Computed values

optB86b-vdW predicts that an antiparallel bilayer of H-WTe2 on ZrS2 sliding from AbC AcA to AbC BaB stacking (anion positions in capital letters, lowest plane first, strained to remove the lattice mismatch) (remark: not checked against measurements; rough, as the gap is nearly or fully closed) has a change in the electrostatic potential step (vacuum above minus below) of -65.0 mV and a switchable 2D polarization (half the magnitude of the change in the vertical dipole per area) of 0.288 pC/m.

HSE06-D3(BJ) on r2SCAN+rVV10 geometries gives a parallel bilayer of CdI2-type ZnBr2 on ZrS2 sliding from AbC AbC to AbC BcA stacking (sites lettered from the bottom, anions in capitals, strained to a common lattice) (remark: not checked against measurements) a change in the electrostatic potential step (vacuum above minus below) of -19.9 mV and a switchable 2D polarization (half the magnitude of the change in the vertical dipole per area) of 0.088 pC/m.